Calculated properties

[r2SCAN+rVV10] interstitial H near the interface of amorphous HfO2 on monolayer MoS2, 4.3 Å into the amorphous HfO2 from interface 1, bonded to 1 Hf + 1 O at charge +1, bonded to 2 Hf at charge -1, Fermi level at the VBM of monolayer MoS2, against H2 molecules (remark: one site in one model; its depth differs with its charge; not checked against measurements): ΔHf (q = -1) = 3.02 eV
[rev-vdW-DF2] Si(CH3)2(OH) adsorbed on the Mo(110) surface (remark: this method missed its lab check): reaction energy of formation from gaseous CH4, SiH4, H2O and H2 = -1.91 eV
[optB88-vdW//rev-vdW-DF2] CH2CHCCH2 adsorbed on the Ir(111) surface (remark: the same calculation in rev-vdW-DF2 missed its lab check): formation energy (reference species: CH4(g), H2(g)) = 2.62 eV
[RPBE//rev-vdW-DF2] CH3CCHC(CH3)O adsorbed on Si-terminated CoSi2(111) (remark: the same calculation in rev-vdW-DF2 missed its lab check): E_f [CH4(g)/H2O(g)/H2(g) reference] = 6.21 eV
[r2SCAN+rVV10//rev-vdW-DF2] CH3CCHC(CH3)O surface species on a RuAl(100) slab with aluminum termination (remark: the same calculation in rev-vdW-DF2 missed its lab check): E_f [CH4(g)/H2O(g)/H2(g) reference] = 4.68 eV
[RPBE//rev-vdW-DF2] acac adsorbed on Al-terminated θ-CuAl2(001) precovered with 10.9 O per nm², 1.46 nm² cell, acac: acetylacetonate (remark: the same calculation in rev-vdW-DF2 missed its lab check on clean surfaces; the surface itself rearranges; the layer has a lower arrangement that the search missed; may include a further rebuilding of the surface): E_f [CH4(g)/H2O(g)/H2(g) reference] = 4.34 eV, change in E_ads with respect to the pristine surface (positive = less strongly bound) = -0.33 eV
[r²SCAN] extra H2O (molecular or dissociated to form two hydroxyls) in amorphous InGaZnO4, mean over sites beside voids, Fermi level at the conduction band minimum, against water vapour (remark: a learned potential made the glass; not checked against measurements, and a related check on crystals missed; without dispersion): formation energy (charge 0, as two hydroxyls) = -1.14 eV, formation energy (charge 0, as a whole molecule) = -0.81 eV
[RPBE on r2SCAN geometries] HfB2 (hafnium diboride) (space group P6/mmm, hexagonal), neutral point defect V_Hf (remark: not checked against measurements; may not be converged with the cell's size): formation energy relative to bulk Hf = 4.33 eV
[optB88-vdW//rev-vdW-DF2] SiCl adsorbed on the Rh(211) surface (remark: the same calculation in rev-vdW-DF2 missed its lab check): E_f [SiH4(g)/HCl(g)/H2(g) reference] = -3.52 eV
[RPBE//rev-vdW-DF2] Mo((CH3)3CNH)((CH3)3CN)(NH) adsorbed on Mo/N-terminated β-Mo2N(001) (remark: the same calculation in rev-vdW-DF2 missed its lab check): formation energy referenced to solid Mo and gas-phase CH4, NH3 and H2 = 6.77 eV
[r²SCAN] F on O's site in amorphous In-Zn oxide (In:Zn = 1:3), at an O site originally bonded to Zn at 1.93 Å, Zn at 2.02 Å, Zn at 2.03 Å, In at 2.11 Å, Fermi level at the conduction band minimum, against ½F2 and ½O2 (remark: a learned potential made the glass; not checked against measurements; one site in one model; in a larger cell the conduction band may take its electrons): charged-state formation energy (q = -1) = 0.88 eV
[r2SCAN+rVV10//rev-vdW-DF2] Al(N(CH3)2)3Cl adsorbed on Al/Co-terminated CoAl(110) (remark: the same calculation in rev-vdW-DF2 missed its lab check; the slab's lower magnetic state isn't used): E_form (ref. Al(s), CH4(g), NH3(g), HCl(g), H2(g)) = 1.75 eV
[rev-vdW-DF2] CH3NC(CH3)NC adsorbed on the Ru(0001) surface (remark: this method missed its lab check): E_f [CH4(g)/NH3(g)/H2(g) reference] = 3.69 eV
[optB88-vdW//rev-vdW-DF2] Ti(CH2)(CH3)Cp2 adsorbed on Al-terminated Al3Ti(110) (remark: the same calculation in rev-vdW-DF2 missed its lab check): E_form (ref. Ti(s), CH4(g), H2(g)) = 10.49 eV
[optB88-vdW//rev-vdW-DF2] Ni(CH2CHCH)Cp adsorbed on Ni-terminated δ-Ni2Si(100) (axes b < a < c) (remark: the same calculation in rev-vdW-DF2 missed its lab check): E_form (ref. Ni(s), CH4(g), H2(g)) = 7.18 eV
[HSE06] interstitial O in amorphous In-Ga-Zn oxide (In:Ga:Zn = 1:3:2), at a site where it rests at charge 0 as a peroxide ion, with O bonded to Zn at 1.98 Å, Zn at 2.07 Å, and O bonded to Ga at 1.85 Å, Ga at 2.13 Å, Fermi level at the conduction band minimum, against ½O2 (remark: a learned potential made the glass; not checked against measurements, and a related check on crystals missed; one site in one model): charged-state formation energy (q = 0) = 0.99 eV
[HISS] interstitial F in amorphous In-Ga-Zn oxide (In:Ga:Zn = 1:2:1), at a site where it rests at charge -1 as a fluoride ion, with F bonded to Ga at 1.81 Å, Fermi level at the conduction band minimum, against ½F2 (remark: a learned potential made the glass; not checked against measurements; one site in one model): charged-state formation energy (q = -1) = -4.03 eV
[RPBE//rev-vdW-DF2] SiI3 surface species on a NiSi2(111) slab with silicon termination (remark: the same calculation in rev-vdW-DF2 missed its lab check; some starts fell apart, so it may be short-lived): E_f [HI(g)/SiH4(g)/H2(g) reference] = -2.12 eV
[RPBE//rev-vdW-DF2] CNH surface species on a NbSi2(10-12) slab with silicon termination (remark: the same calculation in rev-vdW-DF2 missed its lab check): E_f [CH4(g)/NH3(g)/H2(g) reference] = 1.95 eV
[DD-PBE0] N occupying the oxygen site in amorphous 3:2:1 In-Ga-Zn oxide, at an O site with original Ga–O bonds of 1.98 and 2.11 Å and In–O bonds of 2.12 and 2.19 Å, EF at the CBM, referenced to ½N2 and ½O2 (remark: a learned potential made the glass; not checked against measurements, and a related check on crystals missed; one site in one model): charged-state formation energy (q = +1) = 6.35 eV, charged-state formation energy (q = -1) = 3.46 eV
[HISS] interstitial molecular N2 in amorphous indium zinc oxide (In:Zn = 1:5), void-adjacent sites (mean), Fermi energy at the CB minimum, w.r.t. N2 gas (remark: a learned potential made the glass; not checked against measurements; without dispersion): charged-state formation energy (q = 0) = 1.76 eV
[r²SCAN] fluorine interstitial defect in a-Ga-Zn-O, Ga/Zn = 1/2, fluoride bridging three Zn atoms when the charge is -1, Zn–F bonds 2.03 Å, 2.04 Å and 2.20 Å long, EF at the conduction band bottom, F chemical potential taken from ½F2 (remark: a learned potential made the glass; not checked against measurements; one site in one model): charged-state formation energy (q = -1) = -3.76 eV
[r²SCAN] an O vacancy near the interface of monoclinic HfO2(001) on amorphous SiO2, 5.9 Å into the monoclinic HfO2 from interface 1, at a site bonded to 3 Hf, Fermi level at the VBM of monoclinic HfO2, against O2 molecules (remark: one site in one model; not checked against measurements): ΔHf (q = +2) = 0.74 eV, ΔHf (q = +1) = 3.54 eV, ΔHf (q = 0) = 6.87 eV, ΔHf (q = -1) = 11.44 eV, ΔHf (q = -2) = 16.17 eV
[r²SCAN] Hf vacancy in amorphous Hf41Si11N48, mean value over the sites sampled (remark: not checked against measurements; a learned potential made the glass; sites were chosen for an easy hop of the host's atom): E_f (vs. bulk Hf) = 2.71 eV
[HISS] F interstitial in amorphous In-Ga-Zn-O (In:Ga:Zn = 2:2:1), fluoride bridging three In atoms when the charge is -1, In–F bonds 2.12 Å, 2.18 Å and 2.60 Å long, EF at the conduction band bottom, F chemical potential taken from ½F2 (remark: a learned potential made the glass; not checked against measurements; one site in one model): charged-state formation energy (q = -1) = -3.55 eV
[DD-PBE0] substitutional Cl at the O site in amorphous Ga2O3, O site, originally CN = 3 with r(O–Ga) = 1.83, 1.91, 1.92 Å, EC − EF = 0, w.r.t. ½Cl2 and ½O2 (remark: a learned potential made the glass; not checked against measurements; one site in one model; the ion has left its site, so it's more like an interstitial near a neutral vacancy): charged-state formation energy (q = -1) = 2.61 eV
[r²SCAN] interstitial molecular N2 in amorphous indium zinc oxide (In:Zn = 1:1), at a site beside a void where it rests at charge 0 as an N2 molecule, with N bonded to In at 2.34 Å, and N bonded to In at 2.52 Å, Fermi level at the conduction band minimum, against N2 gas (remark: a learned potential made the glass; not checked against measurements; without dispersion; one site in one model): charged-state formation energy (q = 0) = 1.49 eV
[HISS] an O vacancy near the interface of amorphous Al2O3 on β-Ga2O3(-201), 0.7 Å into the amorphous Al2O3 from interface 2, at a site bonded to 2 Al + 2 Ga, Fermi level at the VBM of β-Ga2O3, against O2 molecules (remark: one site in one model; a lower structure may be missing; not checked against measurements): ΔHf (q = +2) = -3.21 eV
[RPBE//rev-vdW-DF2] CHNH2 adsorbed on W(110) (remark: the same calculation in rev-vdW-DF2 missed its lab check): E_f [CH4(g)/NH3(g)/H2(g) reference] = 0.92 eV
[rev-vdW-DF2] Ti(N(CH3)2)2(NH2) adsorbed on N/Ti-terminated TiN(100) (remark: this method missed its lab check): formation energy referenced to solid Ti and gas-phase CH4, NH3 and H2 = 0.35 eV
[optB88-vdW//rev-vdW-DF2] CH2C* on γ-TiAl(110) with Al termination (remark: the same calculation in rev-vdW-DF2 missed its lab check): formation energy (reference species: CH4(g), H2(g)) = 1.98 eV
[rev-vdW-DF2] HfCpNCl2 adsorbed on Hf/N-terminated HfN(100) (remark: this method missed its lab check; the program warned about an electronic state): E_form (ref. Hf(s), CH4(g), HCl(g), NH3(g), H2(g)) = -1.21 eV